| Crystal | Space group | Case | Functional | Net spin moment of the cell [μB] | Largest spin moment on one atom [μB] |
|---|---|---|---|---|---|
| CdGa$_{4}$P$_{4}$S | Cm, monoclinic | Ti substituting for Ga (site 2 of 4), 1 out of 12 | TASK | 1 | 0.951 |